Simulation summary

At the r2SCAN+rVV10//rev-vdW-DF2 level, H₂* on Al/Co-terminated CoAl(110) precovered with 3.3 N(CH₃)₂/nm² (0.91 nm² cell) (remark: the same calculation in rev-vdW-DF2 missed its lab check on clean surfaces; the slab's lower magnetic state isn't used) shows an Ead (negative = bound) of -0.08 eV.
At the r2SCAN + harmonic transition-state theory level, an Al(N)3 dangling-bond defect near the interfaces of Si₃N₄ with the polar faces of Al₀.₂₅Ga₀.₇₅N (0.7 Å into the Al0.25Ga0.75N from interface 1, the metal face, (0001), of Al0.25Ga0.75N against Si3N4, total charge 0, reaction: Al-H → bare Al + H on a nearby anion) (remark: one path at one site in one model; only H's modes are counted; no tunnelling; not checked against measurements) shows a deuterium kinetic isotope effect (kH/kD) on the forward rate constant at 125 °C of 1.9 and a deuterium kinetic isotope effect (kH/kD) on the forward rate constant at 400 °C of 1.6.
At the DD-PBE0 on HSE06 geometries level, F on O's site next to interstitial H in HfO2 in Pca21 (charge -1, spin 1/2, on the O site with 3 Hf at a mean 2.10 Å, about C1 symmetry, nucleus: H with 3 Hf at 1.98 to 2.19 Å, 1 F at 2.09 Å and 1 O at 2.22 Å, part of the defect, 1.98 Å from the atom with the most spin) (remark: this charge is never the stable one; the electron may be partly the host's own) shows an isotropic ¹H HFCC a_iso of -20.1 MHz, an electron–nuclear dipolar coupling A_dip of ¹H (A∥ = A_iso + 2A_dip) of 5.81 MHz and an atomic spin population (Voronoi partitioning) of 0.086 electrons.
According to PBEsol ΔSCF on r2SCAN+rVV10 geometries, an F atom (bonded to 3 Co of the surface; one of 2 alike) of reacted SF4 (split into F2S (on Co) and 2 × F (on Co)) on pristine cobalt (0001) substrate (coverage 1.19 per nm²) (remark: its lab check passed, but had no case like this; other products may be lower) has a F 1s core-level binding energy (CLBE, Fermi-level reference, aligned to one measured peak) of 683.84 eV.
At the PBE0-D3(BJ)/SMD//B3LYP-D4 with no outer waters level, [In(H₂O)₆]³⁺ + C₃H₆NO₂⁻ ⇌ [In(C₃H₇NO₂)(OH)(H₂O)₄]²⁺ + H₂O in water (ligand, in any protonation state: L-alaninate) (remark: the same calculation in ωB97M-V/SMD missed its lab check; the method's mean absolute error on like measurements is 10.0 log units) shows a log10 of the stability constant at 25 °C of 19.3.
According to r2SCAN meta-GGA, an O atom (bonded to 1 Ga and 3 Zn; 2.44 Å from the defect) at an O vacancy holding one H (charge -1; as H on metal; the missing O was bonded to 5 Zn; nearest metals Zn at 2.0 Å, Zn at 2.0 Å, Zn at 2.2 Å, Zn at 2.4 Å and Zn at 2.5 Å) in amorphous Ga-Zn-O with Ga:Zn = 1:5 (remark: not checked against measurements; a learned potential made the glass; it may ionize in a larger cell; metals trap two of the electrons, and in HSE06 such forms are almost never as stable as charge +1; without the cell's charged background, about 0.2 eV higher per unit of positive charge; with the core hole its sign may differ) has an initial-state O 1s core-level shift (CLS) from the mean O binding energy in the defect-free film of 0.34 eV and an initial-state oxygen 1s core-electron binding energy minus that of the same atom without the defect of -0.08 eV.
According to r2SCAN+rVV10, the band of the antisymmetric N-H stretch of weakly hydrogen-bonded NH2 bonded to Si (5 modes per cell) at the reacting site before the step N-MoF5* + N2H4 → N-MoF4(NHNH2)* + HF (earlier: MoF6 binds at N-H and loses F as HF; one surface proton had also moved) on β-Si3N4(0001) with 6.0 NH2 and 6.0 NH per nm² (1.5 nm² cell) (remark: such values missed their lab check in r2SCAN+rVV10; rough for a hydrogen-bonded group) has a Morse-estimated fundamental ν01 of 3450 1/cm.
According to rev-vdW-DF2, the reaction Ru(CO)4* → Ru(CO)3* + CO* on Ru(0001) precovered with 7.9 CO per nm² (1.02 nm² cell) (remark: this method missed its lab check on clean surfaces' barriers; only an estimate, as no saddle converged; the clean surface's value is doubtful) has a change in transition-state energy from the clean surface, with both energies relative to the gas of 0.70 eV.